With hybrid DFT (HSE06), we obtain for Ca3 Ga2 Ge4 (C2/m) a theoretical electronic band gap of 0.00 eV.
Calculations on the (010) facet of As1 B4 N1 P2 (Cm) (7.6 Å film) with DFT (LDA) yield a theoretical electronic band gap of 0.96 eV.